Simulation summary

| formula | space group | theory | remark | net spin moment [μB per atom] |
|---|---|---|---|---|
| ZnZr6N4 | Cmcm | r2SCAN | - | 0.00 |
| Zn₂Zr₃LiN | No. 227 | r2SCAN | - | 0.24 |
| Pr2Ti3O9 | Pnma | r2SCAN | 4f moments left out | 0.00 |
| Co₄Fe₃V | No. 229 | r2SCAN | - | 2.03 |
| KPt3Ga2 | P6/mmm | r2SCAN | - | 0.00 |
| In₂PdO₄ | No. 71 | r²SCAN+rVV10 | - | 0.00 |
| Pd₇CuS₈ | No. 6 | r2SCAN | - | 0.00 |
| BeSr₂Sb₂ | No. 59 | r²SCAN+rVV10 | - | 0.00 |
| Co₇Mg₄P₆ | No. 229 | r2SCAN | - | 0.00 |
| Pd12Ag6Tl | R-3 | r2SCAN | - | 0.00 |
| (VO)₂(PO₄)₂·H₂O | No. 2 | r²SCAN+U+rVV10 | - | 0.00 |
| AlGa₂Ge₃As₃O₁₈ | No. 150 | r²SCAN+rVV10 | - | 0.00 |